orthorhombic Ti₅Tl (Cmmm)
functional: DFT-r2SCAN
largest atomic moment: 1.18 μB
magnetisation: 0.00 T
size of the spin polarisation at Fermi level: 0.00 %
lead of parallel spins over the best other order: -45 meV per magnetic atom

tetragonal Ti₂N₂F (I4/mmm)
functional: DFT-r2SCAN
formation energy: -2.3 eV/atom